{"compound": "bare Ru(0001) surface", "system": "C atom (bonded to 3 H and C; one of 8 alike) of intact adsorbed Ti(OiPr)4, surface coverage 0.63 nm⁻²", "method": "PBEsol ΔSCF on r²SCAN+rVV10 geometries", "remark": "its lab check passed, but had no case like this", "C 1s binding energy (referenced to the Fermi level, calibrated to one measured line) [eV]": 284.84}
{"compound": "hydroxylated monoclinic HfO2 (001) facet with 7.6 μ-OH groups per nm²", "system": "C atom (in C11H24HfN3; bonded to 3 H and N; C-N 1.47 Å; one of 2 alike) of reacted HfCp(NMe2)3 (turned into C11H24HfN3 (with H from the slab, on Hf and O)), surface coverage 0.95 nm⁻²", "method": "PBEsol ΔSCF on r²SCAN+rVV10 geometries", "remark": "its lab check passed, but had no case like this; other products may be lower", "BE(C 1s) relative to E_vac of the surface prior to adsorption (single-line experimental calibration) [eV]": 290.28}
{"compound": "amorphous SiO2 surface at a coverage of 4.1 F atoms per nm²", "system": "C atom (bonded to 3 H and N; one of 2 alike) of intact adsorbed 1,3-dimethylimidazol-2-ylidene, surface coverage 0.69 nm⁻²", "method": "HSE06 ΔSCF on r²SCAN+rVV10 geometries", "remark": "its lab check passed, but had no case like this; one small patch, and a learned potential made the glass; the surface is metastable, as it has a lower form", "BE(C 1s) relative to E_vac of the surface prior to adsorption (single-line experimental calibration) [eV]": 292.35}
{"compound": "bare Cu(111)", "system": "C atom (bonded to 3 H and C; one of 2 alike) of intact adsorbed SiH3(NEt2), coverage 1.14 per nm²", "method": "r²SCAN ΔSCF on r²SCAN+rVV10 geometries", "remark": "its lab check passed, but had no case like this; the hole is probably overscreened in this small cell", "C 1s binding energy (referenced to the Fermi level, calibrated to one measured line) [eV]": 284.85}
{"compound": "NH2/NH-terminated β-Si3N4(0001) with 6.0 NH2 nm⁻² and 6.0 NH nm⁻²", "system": "C atom (in a molecule with no bond to the surface; bonded to O and 2 C; one of 2 alike) of intact adsorbed 2,2,6,6-tetramethyl-3,5-heptanedione (enol), surface coverage 0.67 nm⁻²", "method": "PBEsol ΔSCF on r²SCAN+rVV10 geometries", "remark": "its lab check passed, but had no case like this; less sure, as electrons probably drifted into a level that the hole pulls down", "BE(C 1s) relative to E_vac of the surface prior to adsorption (single-line experimental calibration) [eV]": 291.53}
{"compound": "surface-hydroxylated (0001) α-Al2O3 (areal density of bridging OH = 15.3 nm⁻²)", "system": "C atom (bonded to 3 H and N; one of 6 alike) of intact adsorbed Al(NMe2)3, surface coverage 0.73 nm⁻²", "method": "PBEsol ΔSCF on r²SCAN+rVV10 geometries", "remark": "its lab check passed, but had no case like this", "BE(C 1s) relative to E_vac of the surface prior to adsorption (single-line experimental calibration) [eV]": 289.24}